First-principles data

bare amorphous InGaZnO4, O atom (bonded to Mo, and to Ga of the surface) of intact adsorbed MoO2Cl2, coverage 0.86 per nm² by r²SCAN ΔSCF on r²SCAN+rVV10 geometries (remark: its lab check passed, but had no case like this; one small patch, and a learned potential made the glass; partly dissociated, with a bond stretched by over 18%; at best metastable, as a reacted form is lower; less sure, as electrons probably drifted into a level that the hole pulls down) -> oxygen 1s ionisation energy referred to the adsorbate-free surface's vacuum level after calibration against a single measured line 537.18 eV, binding energy offset of the oxygen 1s photoemission peak from the substrate's own peak 1.15 eV, final-state contribution to the O 1s core-level shift relative to the substrate peak -0.27 eV
Ag_W in free-standing monolayer 2H-WS$_{2}$ by rev-vdW-DF2 (remark: a lower bound, as the guest's own compounds aren't counted; not checked against measurements) -> energy of formation when neutral, tungsten-rich, taking silver from its fcc crystal 6.39 eV, energy of formation when neutral, sulfur-rich, taking silver from its fcc crystal 3.90 eV
Pt (space group Fm$\bar{3}$m, #225), manganese on a platinum site at a coherent twin boundary (CTB) on (111) by PBEsol on r²SCAN geometries (remark: not checked against measurements) -> ΔE$_{seg}$ (site adjacent to the fault plane, nearest position, negative = segregation favored) 0.023 eV, segregation energy at the lowest-energy site near the fault (negative = bound) -0.019 eV
TiN(100) (clean surface), inhibitor layer of dichlorodimethylsilane (bound by SiMe2Cl2 → SiC2H6Cl* + Cl*), cell footprint 1.78 nm² by r²SCAN+rVV10 (remark: this method missed its lab check on layers' densities and losses; its electronic state is in doubt) -> differential reaction energy per molecule between coverages of 0 and 0.6 nm⁻² -1.71 eV, differential reaction energy per molecule between coverages of 0.6 and 1.1 nm⁻² -1.77 eV, differential reaction energy per molecule between coverages of 1.1 and 1.7 nm⁻² -1.68 eV, differential reaction energy per molecule between coverages of 1.7 and 2.2 nm⁻² -0.67 eV
polar orthorhombic (Pca21) Hf0.5Zr0.5O2 with N on 1.56% of the anion sites and F on 1.56% of the anion sites, stress-free, one quasi-random Hf16Zr16O62NF cell, single domain, axis 1 the long one and 3 along the polarization as counted from fluorite by r2SCAN (remark: not checked against measurements) -> 33 component of the piezoelectric strain tensor d -1.4 pm/V, 31 component of the piezoelectric strain tensor d -3.6 pm/V, 32 component of the piezoelectric strain tensor d -2.3 pm/V, 15 component of the piezoelectric strain tensor d -3.4 pm/V, 24 component of the piezoelectric strain tensor d 7.2 pm/V, d$_{33}$,f of a substrate-clamped film along the c axis -3.10 pm/V
amorphous SiO2 with 4.1 OH per nm², reaction O-[C3H9Si]* + HfCpCl3 → O-Hf(C5H5)Cl2* + [C3H9Si]Cl (HfCpCl3 = trichloro(cyclopentadienyl)hafnium) at a full inhibitor layer of (dimethylamino)trimethylsilane (bound by SiMe3(NMe2) + H* → SiC3H9* + C2H7N; 2.8 per nm²), less one molecule per cell,, 1.45 nm² cell by HSE06-D3(BJ)//r²SCAN+rVV10 (remark: not checked against measurements; one patch of a glass that a learned potential made; the slab has a lower form) -> apparent activation energy relative to the separated reactants 1.22 eV, ΔE‡ (from the adsorbed state) 2.09 eV, reaction energy from the separated reactants to the adsorbed products 0.09 eV, E(separated products) − E(separated reactants) -0.14 eV
Ce-doped polar orthorhombic Hf$_{0.5}$Zr$_{0.5}$O$_{2}$ (Pca2₁) with Ce on 6.25% of cation sites, ε$_{biax}$ = -2%, (001) film, one Hf$_{15}$Zr$_{15}$Ce$_{2}$O$_{64}$ SQS, monodomain, axes: 1 long, 3 along P (P = 0 in fluorite) by r²SCAN+rVV10 -> clamped-ion piezoelectric stress constant e33 0.68 C m⁻², internal-strain contribution to the piezoelectric constant e33 -1.68 C m⁻², clamped-ion component C33 of the elastic tensor 448 GPa
NbN (space group P$\bar{6}$m2, #187), vacancy-mediated migration of Al, substitutional on the N site, paired with V_N by optB86b-vdW on r²SCAN geometries (remark: not checked against measurements; an upper bound; activation energies built on it missed their lab check) -> activation energy for migration within the (001) plane 3.15 eV, upper bound on the migration barrier for three-dimensional diffusion 5.24 eV, E$_{saddle}$,max (solute hops) − E$_{min}$ (solute–vacancy pair) 0.84 eV
Au single atom on defective free-standing 1H-MoS$_{2}$ monolayer with a seven-atom vacancy (1 Mo + its 6 S neighbours) by HSE06+rVV10 on r²SCAN+rVV10 geometries (remark: the same calculation in r2SCAN+rVV10 missed its lab check; the empty opening is metastable) -> binding energy at the most stable site, relative to the free atom (positive = bound) 5.62 eV, energy change from an adatom on the pristine sheet to the most stable site -4.82 eV
wurtzite AlN with Cr on 8.33% of the cation sites, stress-free, one quasi-random Al44Cr4N48 cell, lowest unconstrained path found for polarization reversal in 48 formula units by r²SCAN+rVV10 (remark: not checked against measurements) -> polarisation switching barrier 91.8 meV per formula unit
LuRh3B2 (space group P6/mmm) by r²SCAN + SOC (remark: not checked against measurements) -> a-axis ρ₀λ figure of merit in the constant-mean-free-path approximation 31.7 ×10⁻¹⁶ Ω m², ρ₀λ product along c (constant mean free path approximation) 5.75 ×10⁻¹⁶ Ω m², (ρ₀λ)_avg, average over transport directions, constant mean free path 12.7 ×10⁻¹⁶ Ω m²
polar o-Hf$_{0.5}$Zr$_{0.5}$O$_{2}$ with 3.12% of the cations replaced by Ba and 1.56% of the O sites left vacant as compensation, ε$_{biax}$ = -2%, (001) film, one Zr$_{16}$Hf$_{15}$BaO$_{63}$ SQS, monodomain, axes: 1 long, 3 along P (P = 0 in fluorite) by r²SCAN+rVV10 (remark: not checked against measurements; functionals disagree widely) -> d33,f (clamped film, out-of-plane) -2.55 pm/V